AlNiCoTa [F-43m], (110) face, film 6.3 angstroms in thickness; SOGGA; density of states within about 0.2 eV of the Fermi level: 0.690 states/eV per atom
AgCuAu2Sn2 [Immm], (100) surface, 7.9 Å film; WC (remark: doubtful); density of states within about 0.2 eV of the Fermi level: 0.284 states/eV per atom
ReMo2ZrS8 [Pmm2], iron substitutional on molybdenum (FeMo) (site 2 of 2), 1 out of 4; vdW-DF-cx; density of states within about 0.4 eV of the Fermi level: 0.377 states/eV per atom
Al2MgO4 [I4_1/amd], bromine substitutional on oxygen (BrO), 1 out of 16; r²SCAN (remark: doubtful); substitution energy: 9.43 eV